Q: What does HSE06 give for the Fe(In) defect in ordered In₀.₇₅Al₀.₂₅As [#215] (atomically ordered alloy)?
A: The distance from the Fe atom to its nearest neighbour, As (charge 0) is 2.46 Å, the displacement of the Fe atom from the lattice site (charge 0) is 0.01 Å, the distance from the Fe atom to its nearest neighbour, As (charge -1) is 2.48 Å and the displacement of the Fe atom from the lattice site (charge -1) is 0.01 Å.